Computed values

Calculations on monoclinic Sr2CaSnTeSe3 (Pm, monoclinic) with DFT-r2SCAN yield an average distance from Te to its 6 nearest neighbors of 3.196 angstrom and an average distance from Se to its 6 nearest neighbors of 3.107 angstrom.
With r2SCAN+D3(BJ), we obtain for monoclinic PoTe3Se8 (P2/m, monoclinic) an average distance from Te to its 6 nearest neighbors of 2.821 angstrom and an average distance from Po to its 6 nearest neighbors of 2.872 angstrom.
Calculations on Pb3CdTeS3 (Pmmm) with DFT-r2SCAN yield an average distance from Te to its 6 nearest neighbors of 3.125 angstrom.
With DFT-r2SCAN, we obtain for monoclinic KRbLaYTe2S2 (P2/m, monoclinic) an average distance from Te to its 6 nearest neighbors of 3.257 angstrom and an average distance from S to its 6 nearest neighbors of 3.296 angstrom.
With DFT-r2SCAN, we obtain for monoclinic Na2AcYTe4 (P2/m, monoclinic) an average distance from Te to its 6 nearest neighbors of 3.259 angstrom.
Calculations on monoclinic Hf3Te2SeH3I3 (Cm, monoclinic) with HSE06+D3 yield an average distance from Te to its 6 nearest neighbors of 2.888 angstrom and an average distance from Se to its 6 nearest neighbors of 2.709 angstrom.
With r2SCAN+D3(BJ), we obtain for monoclinic Po3TeSe8 (P2/m, monoclinic) an average distance from Te to its 6 nearest neighbors of 2.829 angstrom and an average distance from Po to its 6 nearest neighbors of 2.879 angstrom.
Calculations on monoclinic ordered PbSnTe1.5Se0.5 (Cm, monoclinic) with DFT-r2SCAN yield an average distance from Te to its 6 nearest neighbors of 3.221 angstrom.
Calculations on monoclinic YSc2In3Te6 (C2/m, monoclinic) with DFT-r2SCAN yield an average distance from Te to its 6 nearest neighbors of 3.193 angstrom.
With DFT-HSE06, we obtain for orthorhombic Pb6S2TeSe3 (Amm2, orthorhombic) an average distance from Te to its 6 nearest neighbors of 3.148 angstrom.
With DFT-HSE06, we obtain for monoclinic SrCa2Te2Se (C2/m, monoclinic) an average distance from Te to its 6 nearest neighbors of 3.199 angstrom and an average distance from Se to its 6 nearest neighbors of 3.126 angstrom.
With DFT-PBEsol, we obtain for Mg2Ge4Te3Se3 (Cm) an average distance from Te to its 6 nearest neighbors of 2.926 angstrom.
Calculations on monoclinic Ca6Se3TeS2 (C2/m, monoclinic) with DFT-r2SCAN yield an average distance from Te to its 6 nearest neighbors of 3.068 angstrom and an average distance from S to its 6 nearest neighbors of 2.913 angstrom.
With DFT-r2SCAN, we obtain for orthorhombic Pb3CdTe3S (Pmmm, orthorhombic) an average distance from Te to its 6 nearest neighbors of 3.191 angstrom.
Calculations on monoclinic La3Y3Bi3TeSe2 (Cm, monoclinic) with DFT-r2SCAN yield an average distance from Te to its 6 nearest neighbors of 3.173 angstrom and an average distance from Se to its 6 nearest neighbors of 3.065 angstrom.
With DFT-r2SCAN, we obtain for monoclinic ordered PbSn2Te1.5Se1.5 (C2/m, monoclinic) an average distance from Te to its 6 nearest neighbors of 3.182 angstrom and an average distance from Se to its 6 nearest neighbors of 3.081 angstrom.
Calculations on monoclinic Sr2CaSnTe2Se2 (P2/m, monoclinic) with DFT-r2SCAN yield an average distance from Te to its 6 nearest neighbors of 3.186 angstrom and an average distance from Se to its 6 nearest neighbors of 3.186 angstrom.
With DFT-r2SCAN, we obtain for monoclinic Rb2AcYTeS3 (Pm, monoclinic) an average distance from Te to its 6 nearest neighbors of 3.331 angstrom and an average distance from S to its 6 nearest neighbors of 3.200 angstrom.
With DFT-r2SCAN, we obtain for Pb3CdTe2S2 (Pmmm) an average distance from Te to its 6 nearest neighbors of 3.092 angstrom.
With DFT-r2SCAN, we obtain for monoclinic ordered Sr0.5Ca0.5SnTe0.5S1.5 (Pm, monoclinic) an average distance from Te to its 6 nearest neighbors of 3.203 angstrom and an average distance from S to its 6 nearest neighbors of 3.048 angstrom.
With DFT-r2SCAN, we obtain for monoclinic ordered La3P2Te0.5Se0.5 (C2/m, monoclinic) an average distance from Te to its 6 nearest neighbors of 3.199 angstrom and an average distance from Se to its 6 nearest neighbors of 3.109 angstrom.